Within DFT-PBE, monoclinic Ni2FeCo3P4 [Pm, #6] (remark: doubtful: the cell and its end members may not have kept one structure) is found to have an energy relative to the composition-weighted average of Co3Ni3P4 and Co3Fe3P4 in their Pmm2 forms of -24.77 meV atom⁻¹.